- gaseous Nb(NtBu)H2, name: (tert-butylimido)dihydridoniobium: CCSD(T)//ωB97X-D3(BJ) (remark: not checked against measurements; a ground state's spin is unsure) adiabatic ionisation potential (AIP) for forming the rearranged cation 7.20 eV
- monoclinic HfO2(-111) fluorinated to 18.3 F atoms/nm², surface Hf atom (bonded to 3 O and 4 F, and to O of the adsorbate; 2.1 Å below the adsorbate-free surface's top heavy atom) beside intact adsorbed acetic acid, adsorbed at an areal density of 0.76/nm²: r2SCAN+rVV10 (remark: the surface is metastable, as it has a lower form; a bond of the surface opens) length of the shortest hafnium–oxygen bond 1.96 angstrom, length of the longest hafnium–oxygen bond 2.31 angstrom, length of the shortest hafnium–fluorine bond 2.06 angstrom, length of the longest hafnium–fluorine bond 2.40 angstrom, interatomic distance of the Hf-O bond (substrate to adsorbate) 2.16 angstrom
- amorphous InGaZnO4 of low density (5.24 g/cm³), O atom (bonded to 2 In and 1 Zn at 1.96 to 2.12 Å), defect-free, quenched sample 1: LAK on r2SCAN geometries (remark: such values missed their lab check; a learned potential made the glass) NQCC C_Q for ¹⁷O 4.46 MHz
- cubic Cd3In (Pm-3m, cubic), (110) single crystal, transport along [001], fully diffuse surface scattering (p = 0): PBEsol + a Boltzmann size-effect model (remark: not checked against measurements; its bulk resistivity comes from a calculation that missed its lab check; the lattice has imaginary phonons at 295 K in one or more functionals) electrical resistivity at T = 295 K for a square cross-section interconnect line with 5 nm width 25.3 μΩ cm, electrical resistivity at T = 295 K for a square cross-section interconnect line with 10 nm width 16.3 μΩ cm, electrical resistivity at T = 295 K for a square cross-section interconnect line with 20 nm width 11.9 μΩ cm
- beta-Si3N4 (P6_3/m, hexagonal), B in an interstitial position, defect charge of +1: PBEsol (partly with r2SCAN force constants) + T-matrix (remark: not checked against measurements; the defect's scattering is probably a little low; a weak resonance can come from the cell's size; this method makes the pure crystal's conductivity far too high) phonon-scattering resonance frequency f_res 4.2 THz
- the gas-phase dissociative electron attachment e⁻ + SnFBr3 → SnFBr2 + Br⁻: PBE0-D3(BJ)//ωB97X-D3(BJ) (remark: not checked against measurements) minimum energy thermochemically required for the reaction at 0 K -0.32 eV
- α-quartz SiO2 (P3_221, trigonal), complex of H in an interstitial position and substitutional P on the Si site, charge -1, spin 1/2, about C1 symmetry, nucleus: O with 2 Si at 1.61 Å, 3.78 Å from the atom with the most spin: DD-PBE0 on HSE06 geometries (remark: this charge is never the stable one) ¹⁷O Fermi contact term -5.00 MHz, anisotropic part b of the ¹⁷O hyperfine interaction (A∥ = a_iso + 2b) -0.63 MHz, ¹⁷O CQ -5.56 MHz, Voronoi atomic spin population ρ 0.014 electrons
- yttrium-doped wurtzite AlN (16.7% of cation sites), (0001) layer biaxially strained by -1%, one Al40Y8N48 quasirandom cell, no configurational averaging: DFT (r2SCAN) (remark: the same calculation in r2SCAN+rVV10 missed its lab check) kt2 (electromechanical coupling) 7.2 %